First-principles data

crystal	symmetry	system	method	remark	result
amorphous InGaZnO_x (In/Ga/Zn molar ratio 1/3/2)	-	Ga atom (with a share of the trapped electrons; neighbours O at 1.86, 1.97, 1.99 and 1.99 Å; nearest metal In at 2.78 Å; 1.85 Å from the defect) at an O vacancy (charge 0; the missing O was bonded to 2 In and 1 Ga; nearest metals In at 1.6 Å, Ga at 1.9 Å, In at 2.0 Å, Ga at 3.2 Å and Ga at 3.2 Å)	r2SCAN	a learned potential made the glass	change in atomic-sphere s occupancy Δns (same atom, with the defect minus without) 0.05
ordered Ge0.25Si0.75	P-4m2	substitutional Pt impurity at the Ge site (PtGe), an ordered alloy, in the growth that favours it most, with chemical potentials relative to the elements of -1.38 eV for Pt and 0 eV for Ge	r²SCAN with HSE06 band edges	the defect may not keep this charge in a larger cell; not checked against measurements	formation energy in the -2 charge state with the Fermi level at the valence band maximum 3.71 eV
polar o-HfO2 with 6.25% of the cations replaced by Ba and 3.12% of the O sites left vacant as compensation	-	(001) film at 0% biaxial strain, one quasi-random Hf30Ba2O62 cell, single domain, axis 1 the long one and 3 along the polarization as counted from fluorite	PBEsol	not checked against measurements	piezoelectric modulus d33,f of a laterally clamped film along the surface normal -4.34 pm/V
zinc-blende SiGe	F-43m	vacancy of Si next to interstitial H, an ordered alloy, charge 0, spin 1/2, about Cs symmetry, nucleus: Si with 4 Ge at 2.40 Å, 6.05 Å from the atom with the most spin	DD-PBE0 on HSE06 geometries	-	local spin population from Voronoi analysis 0.017 electrons
a-InGaZnO4 (low density, 5.53 g/cc)	-	O atom (of a hydroxyl; neighbours In at 2.20 Å (which has 4 O), In at 2.38 Å (6 O), In at 2.50 Å (5 O); H at 0.982 Å; 0.98 Å from the defect) at interstitial H (charge -1; as a hydroxyl; nearest metals Ga at 2.4 Å, In at 2.6 Å, In at 2.8 Å, Ga at 2.8 Å and In at 2.8 Å)	HSE06 on r²SCAN geometries	such values missed their lab check; a learned potential made the glass; the structure isn't a minimum in HSE06; metals trap two of the electrons, and in HSE06 such forms are almost never as stable as charge +1; includes a lasting rearrangement of the glass	C_Q(¹⁷O) -5.01 MHz; ηQ 0.72
Te adatom on a freestanding 2H-MoS2 monolayer	-	-	r²SCAN+rVV10	not checked against measurements	ΔHf (neutral, Δμ_Te = 0, bulk Te reference) 1.46 eV
elementary step CH2NH* → CH2* + NH* on Si-terminated PtSi(011) (b < a < c setting)	-	-	RPBE//rev-vdW-DF2	-	Ea from the adsorbed reactant 1.72 eV; ETS relative to the gas-phase reactant 0.24 eV
NH2/NH-terminated amorphous Si3N4 (4.3 NH2/nm², 4.3 NH/nm²)	-	reaction N-H* + Si(nPr)(OMe)3 → N-Si(nPr)(OMe)2* + MeOH (Si(nPr)(OMe)3 = trimethoxy(propyl)silane), 1.16 nm² cell, gas at 10 Pa	transition-state theory on r²SCAN+rVV10	this method missed its lab check on sticking probabilities; its edge-sharing tetrahedra may be unusually reactive; one patch of a glass that a learned potential made; the slab has a lower form	log₁₀ of the net reaction rate per surface site (s⁻¹) at 150 °C, side reactions ignored -10.3; log₁₀ of the net reaction rate per surface site (s⁻¹) at 250 °C, side reactions ignored -9.2; log₁₀ of the net reaction rate per surface site (s⁻¹) at 350 °C, side reactions ignored -8.5; log₁₀ of the net reaction rate per surface site (s⁻¹) at 450 °C, side reactions ignored -7.9